Computed values

formula, system, theory, remark, stable charge across the gap of amorphous InGaZnO4 [e]
Ga_Si defect near the interface between amorphous SiO2 and the amorphous InGaZnO4 beneath it, "at a depth of 1.0 Å in amorphous SiO2 from interface 2, 4-fold coordinated by O", DFT-r2SCAN, one site in one model; shallow levels aren't counted, -1
In on Al's site near the interface of amorphous Al2O3 on amorphous InGaZnO4, "4.5 Å into the amorphous Al2O3 from interface 2, at a site bonded to 5 O", DFT-r2SCAN, one site in one model; shallow levels aren't counted, 0.00